DFT results

At the HSE06 hybrid DFT level, Sr2BiO2 (space group I4/mmm) (remark: without LO-TO splitting) shows a highest Γ-point phonon frequency of 394 cm-1. According to SCAN, Heusler ZrPd2Al (space group Fm-3m) has an atomic volume of 16.3 Å³ per atom. At the HSE06 hybrid DFT level, InGa2BP4 (space group Pm) (on the lattice of InGa2BAs4) shows a calculated min. direct gap of 0.913 eV. According to evGW0@PBEsol, aluminium monoselenide (AlSe) (space group R-3m) has a calculated min. direct gap of 3.390 eV. At the GGA-PBEsol level, SrYLiSe3 (space group Cmcm) shows a me* of 0.46 m₀. At the r2SCAN meta-GGA level, ordered BaS0.75Se0.25 (space group Pm-3m) shows a theoretical density of 4.413 g/cm3, a nearest-neighbor distance averaged over all atoms of 3.242 angstrom, a unit cell dimension a of 6.484 angstrom and a mean distance between the barium site and the 6 closest atoms of 3.242 angstrom. At the r2SCAN+rVV10 level, TaNi2In (space group Fm-3m) shows an atomic volume of 14.2 Å³ per atom. At the r2SCAN meta-GGA level, BaSrZnSi (space group R3m) (on the lattice of BaSrZnAl) shows a density of states N(E) averaged over approximately EF ± 0.2 eV of 0.425 states/eV per atom and an average band velocity magnitude at EF of 2.378 10⁵ m/s. At the GGA-PBEsol level, Sn3Pb5 (space group P-43m) shows an atomic volume of 38.9 Å³ per atom. At the r2SCAN meta-GGA level, ordered HfSi0.25Ge0.75 (space group Pm) shows an average distance from Si to its 9 nearest neighbors of 2.720 angstrom and an average distance from Ge to its 9 nearest neighbors of 2.754 angstrom. According to PET-OMAD-S (machine-learned potential), Hg3Zn4S7 (space group I-4m2) has an elastic stiffness coefficient c44 of 35.29 GPa, a νH of 0.339, a polycrystalline longitudinal elastic wave velocity vl of 4.121 km/s, a polycrystalline shear wave velocity of 2.032 km/s and a Debye temperature (elastic) of 243.8 K. At the r2SCAN+rVV10 level, SrCaTi2F10 (space group C2) shows an atomic volume of 15.5 Å³ per atom.